DFT results

Q: What does r2SCAN + transition-state theory give for H interstitial in amorphous In-Zn-O (In:Zn = 1:2) (S7 (156-atom structural model)) (remark: a learned potential made the glass; the activation energy is too high, to judge by measurements; corrected for the glass's own relaxation)?
A: The log10(D [cm²/s]) (q = +1, T = 100 °C) is -14.7, the log10(D [cm²/s]) (q = +1, T = 200 °C) is -12.0, the log10(D [cm²/s]) (q = +1, T = 300 °C) is -10.2 and the log10(D [cm²/s]) (q = +1, T = 400 °C) is -8.9.

Q: What does optB88-vdW//rev-vdW-DF2 give for CH2C on aluminum-terminated D0₂₃-structured ZrAl3(110) (remark: the same calculation in rev-vdW-DF2 missed its lab check)?
A: The E_f (vs. CH4(g), H2(g)) is 2.17 eV.

Q: What does HSE06 on r2SCAN geometries give for an In atom (bonded to 7 O; to 6 O without the defect; 2.86 Å from the defect) at interstitial H (charge -1; as a hydroxyl; nearest metals Ga at 2.4 Å, In at 2.5 Å, In at 2.7 Å, In at 2.7 Å and In at 2.8 Å) in amorphous InGaO_x (In/Ga = 2/1) (remark: such values missed their lab check, which had only other elements; a learned potential made the glass; metals trap two of the electrons, and in HSE06 such forms are almost never as stable as charge +1)?
A: The ¹¹⁵In quadrupolar coupling constant C_Q is 272 MHz.

Task: estimate the HSE06 ΔSCF on r2SCAN geometries result for an O atom (neighbours Ga at 1.94 Å (which has 5 O), In at 2.04 Å (6 O), In at 2.09 Å (5 O); 2.55 Å from the defect) at interstitial H (charge -1; as H on metal; nearest metals In at 1.8 Å, In at 1.9 Å, In at 2.8 Å, Ga at 3.1 Å and In at 3.5 Å) in amorphous In-Ga-Zn oxide (In:Ga:Zn = 5:1:6) (remark: not checked against measurements; a learned potential made the glass; usually not the lowest form at this charge; includes a lasting rearrangement of the glass; without the cell's charged background, about 0.2 eV higher per unit of positive charge).
Answer: O 1s core-level shift (CLS) from the mean O binding energy in the pristine film -0.80 eV

Task: estimate the LAK + defect scattering theory result for N at a vacancy of Ni near Ni on Si's site in NiSi (Pnma) (remark: not checked against measurements; another form has nearly the same energy).
Answer: average residual resistivity per at.% over crystal directions, dilute limit 35.3 μΩ cm per at.%

Task: estimate the r2SCAN + one-dimensional multiphonon theory with HSE06 coupling result for a vacancy on the aluminum sublattice neighboring aluminum-site zinc in wurtzite AlN (P63mc) (N↑ − N↓ equivalent to 3 μB at q = -1 and 2 μB at q = -2) (remark: the spin is unsure; the pair isn't bound at some charges; from an extrapolated curve; other routes probably dominate; such values missed their lab check badly, and real capture can be far faster).
Answer: direct non-radiative multiphonon capture cross-section for holes at room temperature, defect initially in charge state -2 4.5e-19 cm²

Task: estimate the r2SCAN+rVV10 on rescaled r2SCAN geometries result for C at a vacancy trap on the Pd sublattice of Pd2Si (P-62m) (C at V_Pd, lowest-energy of the inequivalent Pd sites, CN = 2 Si + 2 Pd, E_f of V_Pd included, μ_C from diamond, μ_Pd from pure Pd) (remark: not checked against measurements).
Answer: dissolution energy neglecting zero-point vibrations 3.99 eV

Q: What does PBEsol on HSE06 geometries give for Be on Ga's site next to In on Ga's site in wurtzite GaN (P63mc) (charge 0, spin 1/2, about C1 symmetry, nucleus: Ga with 4 N at 1.91 to 1.94 Å, 1.94 Å from the atom with the most spin)?
A: The e²qQ/h for ⁶⁹Ga is 10.4 MHz and the N↑ − N↓ in the atom's Voronoi cell is -0.001 electrons.